Si2Cl6 adsorbed on a free monolayer of WSe2, coverage 0.66 per nm², intact; r2SCAN+rVV10; closest-contact distance between adsorbate Cl and surface Se atoms not bonded to each other: 3.81 angstrom; largest Δr(Si–Si) upon adsorption: 0.032 angstrom; largest Si-Cl bond length change, adsorbed minus free molecule: 0.002 angstrom